DFT results

When the La-Co-Bi compound LaCoBi₂ (space group #129) is calculated with MACE-MPA-0 (machine-learned potential), the average volume per atom is 26 Å³ per atom. We ran r2SCAN on BaPbZn2Sb2F2 (space group P21/m) (2 + 2 superlattice) and found that its average volume per atom is 23 Å³ per atom. We ran LDA on ordered AlSb₀.₅As₀.₅ (space group #164) (2/2 superlattice) and found that its mean density of states in a window of roughly ±0.4 eV centred on E_F is 0.349 states/eV per atom. We ran PET-MAD-S 1.6 (machine-learned potential) on TiAuGeSi (space group #129) and found that its average volume per atom is 16 Å³ per atom.